LiMgTiTaO6 (R3, #146) by r2SCAN => energy of formation -3.07 eV per atom
CaTiTeO6 (P21/c, #14) by r2SCAN => energy of formation -2.40 eV per atom